First-principles data

compound; case; functional; remark; shortest N_ads–Zr_surf bond distance [Å]; shortest Hf_ads–O_surf bond distance [Å]; largest Δd(Hf-N) on adsorption [Å]; largest Δd(C-N) on adsorption [Å]; largest Δd(C-H) on adsorption [Å]
Hf(NEt2)4 adsorbed on hydroxylated monoclinic ZrO2(-111), with 4.5 bridging OH per nm²; adsorbed without dissociation, 0.56/nm²; r2SCAN+rVV10; at best metastable, as a reacted form is lower in r2SCAN+rVV10; 2.56; 2.26; 0.233; 0.040; -0.014